First-principles data

r2SCAN+U run on BiFePtO6 [P-31c] finished: bare plasma frequency ω_pl = 0.70 eV, rms electron group velocity at E_F = 1.66 ×10⁵ m/s, product of resistivity and mean free path = 253 ×10⁻¹⁶ Ω m², lowest plasma frequency ω_p = 0.62 eV, largest principal value of ω_p = 0.74 eV, ρ × λ (best axis) = 240 ×10⁻¹⁶ Ω m²
r²SCAN run on Ti3IrGa2 [P4/mmm] finished: bare plasma frequency ω_pl = 4.04 eV, rms electron group velocity at E_F = 3.77 ×10⁵ m/s, product of resistivity and mean free path = 12.0 ×10⁻¹⁶ Ω m², lowest plasma frequency ω_p = 3.42 eV, largest principal value of ω_p = 4.32 eV, ρ × λ (best axis) = 10.5 ×10⁻¹⁶ Ω m²
r²SCAN run on Rh5InAl4 [P4/mmm] finished: bare plasma frequency ω_pl = 4.61 eV, rms electron group velocity at E_F = 6.66 ×10⁵ m/s, product of resistivity and mean free path = 18.3 ×10⁻¹⁶ Ω m², lowest plasma frequency ω_p = 4.51 eV, largest principal value of ω_p = 4.66 eV, ρ × λ (best axis) = 16.7 ×10⁻¹⁶ Ω m²
r²SCAN run on Zr4N [Pm-3m] finished: bare plasma frequency ω_pl = 4.45 eV, rms electron group velocity at E_F = 4.20 ×10⁵ m/s, product of resistivity and mean free path = 10.8 ×10⁻¹⁶ Ω m²
r²SCAN run on YPd3Zn9 [C2/m] finished: bare plasma frequency ω_pl = 4.38 eV, rms electron group velocity at E_F = 5.63 ×10⁵ m/s, product of resistivity and mean free path = 15.8 ×10⁻¹⁶ Ω m², lowest plasma frequency ω_p = 3.92 eV, largest principal value of ω_p = 4.78 eV, ρ × λ (best axis) = 13.9 ×10⁻¹⁶ Ω m²
r²SCAN run on Lu4C7 [P21/c] finished: bare plasma frequency ω_pl = 0.84 eV, rms electron group velocity at E_F = 4.14 ×10⁵ m/s, product of resistivity and mean free path = 299 ×10⁻¹⁶ Ω m², lowest plasma frequency ω_p = 0.32 eV, largest principal value of ω_p = 1.15 eV, ρ × λ (best axis) = 173 ×10⁻¹⁶ Ω m²
r²SCAN run on SrFeGaP [P4/nmm] finished: bare plasma frequency ω_pl = 4.69 eV, rms electron group velocity at E_F = 6.20 ×10⁵ m/s, product of resistivity and mean free path = 17.4 ×10⁻¹⁶ Ω m², lowest plasma frequency ω_p = 1.02 eV, largest principal value of ω_p = 5.70 eV, ρ × λ (best axis) = 12.0 ×10⁻¹⁶ Ω m²
r²SCAN run on La12InSn3 [P4/mmm] finished: bare plasma frequency ω_pl = 3.29 eV, rms electron group velocity at E_F = 3.38 ×10⁵ m/s, product of resistivity and mean free path = 16.5 ×10⁻¹⁶ Ω m², lowest plasma frequency ω_p = 3.19 eV, largest principal value of ω_p = 3.35 eV, ρ × λ (best axis) = 16.0 ×10⁻¹⁶ Ω m²
r²SCAN run on Mn2Ni4GaAl [P4/mmm] finished: bare plasma frequency ω_pl = 6.39 eV, rms electron group velocity at E_F = 7.03 ×10⁵ m/s, product of resistivity and mean free path = 9.40 ×10⁻¹⁶ Ω m², lowest plasma frequency ω_p = 5.83 eV, largest principal value of ω_p = 7.37 eV, ρ × λ (best axis) = 6.09 ×10⁻¹⁶ Ω m²
r²SCAN run on La4Rh2Cu [Cm] finished: bare plasma frequency ω_pl = 2.45 eV, rms electron group velocity at E_F = 2.93 ×10⁵ m/s, product of resistivity and mean free path = 26.3 ×10⁻¹⁶ Ω m², lowest plasma frequency ω_p = 2.26 eV, largest principal value of ω_p = 2.64 eV, ρ × λ (best axis) = 23.1 ×10⁻¹⁶ Ω m²
r²SCAN run on Y6GeAs2Se3 [C2/m] finished: bare plasma frequency ω_pl = 4.11 eV, rms electron group velocity at E_F = 7.70 ×10⁵ m/s, product of resistivity and mean free path = 23.1 ×10⁻¹⁶ Ω m², lowest plasma frequency ω_p = 3.91 eV, largest principal value of ω_p = 4.21 eV, ρ × λ (best axis) = 21.6 ×10⁻¹⁶ Ω m²
r2SCAN+rVV10 run on CaLa3Y2Se6 [C2/m] finished: bare plasma frequency ω_pl = 3.97 eV, rms electron group velocity at E_F = 5.76 ×10⁵ m/s, product of resistivity and mean free path = 19.1 ×10⁻¹⁶ Ω m², lowest plasma frequency ω_p = 3.74 eV, largest principal value of ω_p = 4.24 eV, ρ × λ (best axis) = 17.2 ×10⁻¹⁶ Ω m²
r²SCAN run on Zr2NiP [P21/m] finished: bare plasma frequency ω_pl = 3.05 eV, rms electron group velocity at E_F = 3.22 ×10⁵ m/s, product of resistivity and mean free path = 18.5 ×10⁻¹⁶ Ω m², lowest plasma frequency ω_p = 1.94 eV, largest principal value of ω_p = 4.18 eV, ρ × λ (best axis) = 10.8 ×10⁻¹⁶ Ω m²
r²SCAN run on Sc3NiPd2 [P-3m1] finished: bare plasma frequency ω_pl = 6.22 eV, rms electron group velocity at E_F = 6.40 ×10⁵ m/s, product of resistivity and mean free path = 8.38 ×10⁻¹⁶ Ω m², lowest plasma frequency ω_p = 6.14 eV, largest principal value of ω_p = 6.26 eV, ρ × λ (best axis) = 8.25 ×10⁻¹⁶ Ω m²
r²SCAN run on CaAuSn [Pnma] finished: bare plasma frequency ω_pl = 3.04 eV, rms electron group velocity at E_F = 5.42 ×10⁵ m/s, product of resistivity and mean free path = 31.6 ×10⁻¹⁶ Ω m², lowest plasma frequency ω_p = 2.31 eV, largest principal value of ω_p = 3.81 eV, ρ × λ (best axis) = 20.3 ×10⁻¹⁶ Ω m²
r²SCAN run on ZrTi2Au [P42/mmc] finished: bare plasma frequency ω_pl = 2.43 eV, rms electron group velocity at E_F = 2.23 ×10⁵ m/s, product of resistivity and mean free path = 20.5 ×10⁻¹⁶ Ω m², lowest plasma frequency ω_p = 2.20 eV, largest principal value of ω_p = 2.84 eV, ρ × λ (best axis) = 16.2 ×10⁻¹⁶ Ω m²